Simulation summary

Calculations on a defect pair of substitutional As on the N site and substitutional Fe on the Ga site (As_N–Fe_Ga) in wurtzite gallium mononitride (charge +1, spin 2, about C3v symmetry, nucleus: Ga with 4 N at 1.94 to 1.95 Å, 3.25 Å from the atom with the most spin, mean of 6 alike) with DD-PBE0 on HSE06 geometries (remark: may be spin-contaminated; the isotropic part lacks core polarization) yield a gallium-69 contact hyperfine constant of 11.1 MHz and a dipolar hyperfine coupling T(⁶⁹Ga) (A∥ = A_iso + 2T) of 1.52 MHz.